First-principles data

[r2SCAN+rVV10] anti-CdCl2-type cesium oxide: K0 = 14 GPa
[r2SCAN meta-GGA] LaAg₆In₆ in Immm: electric field gradient Vzz at La = -2.73 ×10²¹ V/m², EFG asymmetry (La) = 0.36, size of the La NMR quadrupolar coupling CQ = 13.6 MHz, maximum lanthanum nuclear quadrupole resonance (NQR) frequency = 2.87 MHz